{"compound": "monoclinic Cu2SiS3", "method": "r2SCAN with HSE06 band edges", "p-type limit of EF − EV [eV]": -0.38, "n-type Fermi-level limit below the conduction band edge [eV]": 1.24}